Computed values

The reaction O-[C4H12NSi]* + Ru(dmpd)2 → O-Ru(dmpd)* + [C4H12NSi]dmpd (Ru(dmpd)2 = bis(2,4-dimethylpentadienyl)ruthenium) at a full inhibitor layer of bis(dimethylamino)dimethylsilane (bound by SiMe2(NMe2)2 + H* → SiC4H12N* + C2H7N; 2.1 per nm²) on amorphous SiO<sub>2</sub> surface with an OH density of 4.1 nm⁻² (1.45 nm² supercell) was studied in r²SCAN+rVV10 (remark: a spectator ligand has slipped on or left its metal; one patch of a glass that a learned potential made; the slab has a lower form), where its interatomic distance between the reacting silicon and carbon atoms at the transition state equals 2.07 Å, its interatomic distance between the reacting ruthenium and oxygen atoms at the transition state equals 2.82 Å, its interatomic distance between the reacting silicon and oxygen atoms at the transition state equals 2.02 Å, its reacting Ru-C distance at the transition state, shortest of 5 equals 2.15 Å and its longest reacting Ru–C distance at the TS (of 5) equals 3.56 Å. Within DD-PBE0 on HSE06 geometries, N in an interstitial position in InGaZnO<sub>4</sub> (space group P2/m) (Ga and Zn ordered in rows, charge +1, spin 1, about Cs symmetry, nucleus: O with 1 Ga at 1.93 Å and 3 In at 2.19 to 2.23 Å, 2.66 Å from the atom with the most spin) (remark: this charge is never the stable one) is found to have an isotropic hyperfine interaction with the oxygen-17 nucleus of -5.90 MHz, an electron–nuclear dipolar coupling constant T for ¹⁷O (A∥ = A<sub>iso</sub> + 2T) of 1.67 MHz, an electric quadrupole interaction constant eQV_zz/h of O-17 of 1.07 MHz and a spin-up minus spin-down electron count in the atom's Voronoi cell of 0.035 electrons.